Calculated properties

Ge2 Ir2 Ta1 V1 [Pm], neutral vacancy on the Ir sublattice (v_Ir) (site 6 of 8), supercell of 48 atoms | r2SCAN+D3(BJ)-ATM | total spin magnetic moment of the cell: 1 Bohr magnetons | largest atomic spin magnetic moment: 1.425 Bohr magnetons
ZnSnBi2 [I-42d], Sc substituting for Sn, 1 in 8 | PET-OMat-S (machine-learned potential) | substitution energy E_sub: -0.06 eV
Mo3 S3 Se5 V1 [P3m1], Ti on the Mo site (Ti_Mo) (site 1 of 3), substituted fraction x = 1/9 | HSE06 | electronic DOS in a window of about ±0.4 eV centered on the Fermi energy: 0.174 states/eV per atom | spin polarisation in the vicinity of the Fermi level: -0.93 % | largest atomic spin magnetic moment: 1.183 Bohr magnetons
Ba2Al3 [P-1], Hg substituting for Al (site 1 of 2), 1 in 18 | r2SCAN | electronic DOS in a window of about ±0.4 eV centered on the Fermi energy: 0.549 states/eV per atom
Cd6 S2 Se3 Te1(10-10) [P31m], thickness t = 6.4 Å | Stillinger-Weber (force field) | γ_surf: 0.81 J/m²
H2 Li1 N1 [C2/c], sheet, 2L | optB88-vdW | conduction band minimum below the vacuum level: 1.66 eV
As1 Sb4 Te7 [P-3m1], Cl on the Te site (Cl_Te) (site 4 of 4), 14.3% Cl-doped | r2SCAN+D3(BJ) | cell length a: 4.378 Å | lattice constant c: 22.70 Å | ⟨d⟩ from the doped site to its 6 NNs: 3.129 Å | ΔV_atom/V_atom: 0.124 %
Fe4 Nb1 Ti1 [F-43m], Cu on the Fe site (Cu_Fe), substituted fraction x = 1/16 | LDA | electronic DOS in a window of about ±0.4 eV centered on the Fermi energy: 1.387 states/eV per atom | spin polarisation in the vicinity of the Fermi level: -6.89 %
TaNb2CN2 [P3m1], B substituting for C (site 1 of 2), 1 in 8 | SOGGA | electronic DOS in a window of about ±0.4 eV centered on the Fermi energy: 0.330 states/eV per atom
Hf1 O2 Sc6 Zr1 [Cm] | PBEsol | longitudinal acoustic velocity (polycrystalline average): 5.571 km s⁻¹ | transverse sound velocity v_t of the polycrystalline aggregate: 3.140 km s⁻¹ | elastic Debye temperature θ_D: 394.3 K
B2 PdAl, Si on the Pd site (Si_Pd), substituted fraction x = 1/16 | optB86b-vdW | electronic DOS in a window of about ±0.4 eV centered on the Fermi energy: 0.299 states/eV per atom
C2 Si1 Ti1 [Pmc21] | OFR2 | directional harmonic mean hole mass ⟨1/m_h*⟩⁻¹: 0.562 m₀
Sr2Pt5Ag5 [Pmmm], Al substituting for Pt (next to 5 Ag and 3 Pt), 1 in 10 | r2SCAN | electronic DOS in a window of about ±0.4 eV centered on the Fermi energy: 0.332 states/eV per atom
Al2 In1 P3 [P3m1], Zn on the Al site (Zn_Al) (site 4 of 4), substituted fraction x = 1/16 | r2SCAN (remark: doubtful: the moment doesn't fit the electron count, so bands are partly filled on this k-mesh) | total spin magnetic moment of the cell: 0.555 Bohr magnetons | largest atomic spin magnetic moment: 0.062 Bohr magnetons
Al4 Fe4 Ga4 Sc1 [I4/mmm], neutral Fe on the Ga site (Fe_Ga), supercell of 26 atoms | PBEsol+DMFT | largest persistent d-electron local moment in the paramagnet: 2.151 Bohr magnetons | maximum instantaneous local moment of a d shell: 2.515 Bohr magnetons
Ca1 Co1 H6 Li1(110) [F-43m], thickness t = 9.4 Å | HSE06 | ionization potential: 6.55 eV
Rh5 V4 [I4/mmm] | PET-OMat-S (machine-learned potential) (remark: doubtful: the cell is unstable against strain in DFT) | elastic stiffness c44: 138.4 GPa | Poisson's ratio ν_H in the Hill approximation: 0.347
Ag3NO3Se [R3c], Sn substituting for N, 1 in 4 | PBEsol | substitution energy E_sub: -0.56 eV
CaMgIn [P31m], neutral Mg-on-In antisite (next to 3 Ca and 6 Mg), 27-atom cell | r2SCAN | electronic DOS in a window of about ±0.4 eV centered on the Fermi energy: 0.530 states/eV per atom
Nb3 Se8 W1, sheet | HSE06 | electronic DOS in a window of about ±0.4 eV centered on the Fermi energy: 0.355 states/eV per atom
La2 O6 Ru1 Sr1 [R-3], neutral vacancy on the La sublattice (V_La), supercell of 30 atoms | HSE12s | computed largest spacing between adjacent energy levels near the Fermi level: 2.775 eV | computed gap between the highest occupied and lowest unoccupied levels: 2.775 eV | total spin magnetic moment of the cell: 9 Bohr magnetons | largest atomic spin magnetic moment: 2.279 Bohr magnetons
Mg1 Se4 W1 [P2/c] | r2SCAN | density: 6.126 g/cm^3 | average distance from each atom to its closest neighbor: 2.459 Å | cell length a: 5.924 Å | length of lattice vector b: 7.593 Å | lattice constant c: 6.317 Å | conventional unit cell angle β: 90.62 °
Ti3Rh2Pd [P4/mmm], (101) surface, 11.2 Å film | HSE12s | work function Φ: 3.79 eV
C1 Si7 Sn2 [R3m] | PBEsol | volume per atom: 20.4 Å³/atom
Pd3Tl2SeS [R3m] | PBEsol | electronic DOS in a window of about ±0.4 eV centered on the Fermi energy: 0.512 states/eV per atom | Voigt–Reuss–Hill shear modulus: 19.11 GPa | isotropic Young's modulus in the Voigt–Reuss–Hill (VRH) scheme: 52.47 GPa | highest Gamma-point phonon wavenumber of the calculated cell: 337.5 cm^-1 | mixing energy relative to Pd3Tl2Se2 and Pd3Tl2S2 in the R-3m structure: 0.615 meV/atom | Poisson's ratio ν_H in the Hill approximation: 0.373
C3 Hf1 Nb1 W1(11-20) [P3m1], thickness t = 4.7 Å | vdW-DF2 (remark: doubtful: it includes the strain energy of another functional's geometry) | γ_surf: 2.66 J/m²
CsTlTeSe2 [C2/m], (001) surface, 9.0 Å film | PBEsol (remark: doubtful) | work function Φ: 3.61 eV
MnPtCuAl [F-43m], (110) surface, 10.6 Å film | HSE06 | net magnetic moment μ: 1.10 μ_B/atom
2H-SiC [P63mc], Au substituting for Si, 6.25% Au | HSE06 | computed largest spacing between adjacent energy levels near the Fermi level: 1.513 eV | computed gap between the highest occupied and lowest unoccupied levels: 0.827 eV | total spin magnetic moment of the cell: 3 Bohr magnetons | largest atomic spin magnetic moment: 0.587 Bohr magnetons [lab value: undoped SiC (2H, P63mc): band gap = 3.2 eV]
Ti2PS2 [R-3m], sheet, 1 layer | vdW-DF3-opt2 | electronic DOS in a window of about ±0.2 eV centered on the Fermi energy: 0.461 states/eV per atom
TiNiCu2 [P4/nmm] | HSE06 (remark: doubtful: it includes the strain energy of another functional's geometry) | E_f: -0.16 eV/atom
O2 V1 [Cmcm] | WC | net magnetic moment μ: 0.33 μ_B/atom